Computed values

compound  space group  theory  resistivity times mean free path along worst axis [×10⁻¹⁶ Ω m²]
Sc6Au5Zn  Cmmm, no. 65  r²SCAN  19.3
LaYS2  P4/mmm, no. 123  r²SCAN  11.2